First-principles data

Formula; Symmetry; System; Theory; Remark; Initial-state O 1s binding-energy shift from the perfect crystal (one atom 3.8 Å from the defect's centre, the highest in value of 3 sorts there) [eV]; Initial-state O 1s binding-energy shift from the perfect crystal (one atom 4.1 Å from the defect's centre) [eV]; Initial-state O 1s binding-energy shift from the perfect crystal (one atom 4.3 Å from the defect's centre) [eV]
ZrHfO₄; Pc, #7; Mg-Sr pair (Mg_Hf–Sr_Hf), polar o-phase, (001) planes stacked Hf/Zr/Hf/Zr, q = 0; r2SCAN meta-GGA; such values missed their lab check; 2.89; -0.45; -0.34